Computed values

rutile titanium(IV) oxide [P4$_{2}$/mnm], molybdenum on the titanium site (MoTi), charge +1, spin 1/2, about Cs symmetry, nucleus: Ti with 6 O at 1.91 to 2.02 Å, 2.99 Å from the atom with the most spin, mean of 2 alike by DD-PBE0 on HSE06 geometries (remark: not checked against measurements; its structure isn't quite that of the measured centre) -> quadrupole coupling eQVzz/h of ⁴⁷Ti -17.8 MHz